Simulation summary

rhombohedral Sn4Ni2Pd in #166; MACE-MPA-0 (machine-learned potential); lowest optical phonon frequency at Γ (imaginary shown as negative) 74.62 cm-1
tetragonal Nb2Ti3C2N3 in #139; PET-OMAD-S (machine-learned potential); lowest optical phonon frequency at Γ (imaginary shown as negative) 107.8 cm-1
Ca6GaAl in I4/mmm; DFT-PBEsol; lowest optical phonon frequency at Γ (imaginary shown as negative) 73.88 cm-1
CoNiZnGe in F-43m; DFT-PBEsol; lowest optical phonon frequency at Γ (imaginary shown as negative) 165.6 cm-1
tetragonal ZnCu2Au in #119; MACE-MPA-0 (machine-learned potential); lowest optical phonon frequency at Γ (imaginary shown as negative) 87.53 cm-1
tetragonal Zn2NbMg in #123; DFT-PBEsol; lowest optical phonon frequency at Γ (imaginary shown as negative) 132.7 cm-1
Ti2Pt2GaSb in I-42d; DFT-PBEsol; lowest optical phonon frequency at Γ (imaginary shown as negative) 92.69 cm-1
monoclinic Sr5BaO6 in #12; rigid-ion Morse (force field); lowest optical phonon frequency at Γ (imaginary shown as negative) 100.7 cm-1
orthorhombic zinc diphosphide in #33; DFT-PBEsol; lowest optical phonon frequency at Γ (imaginary shown as negative) 83.65 cm-1
tetragonal ZnLaCa in #107; SevenNet-l3i5 (machine-learned potential); lowest optical phonon frequency at Γ (imaginary shown as negative) 80.77 cm-1
tetragonal La4Sr in #139; DFT-PBEsol; lowest optical phonon frequency at Γ (imaginary shown as negative) 40.55 cm-1
trigonal Sn2SrTe3 in #164; DFT-PBEsol; lowest optical phonon frequency at Γ (imaginary shown as negative) 49.32 cm-1
tetragonal Ag3NiHf2 in #99; PET-OMat-S (machine-learned potential); lowest optical phonon frequency at Γ (imaginary shown as negative) 69.13 cm-1
trigonal Ga2Ir2LaSr in #164; SevenNet-0 (machine-learned potential); lowest optical phonon frequency at Γ (imaginary shown as negative) 36.10 cm-1
tetragonal Co2RhSc3 in #123; DFT-PBEsol; lowest optical phonon frequency at Γ (imaginary shown as negative) 97.41 cm-1
Hf6GaP2 in P-62m; DFT-PBEsol; lowest optical phonon frequency at Γ (imaginary shown as negative) 89.97 cm-1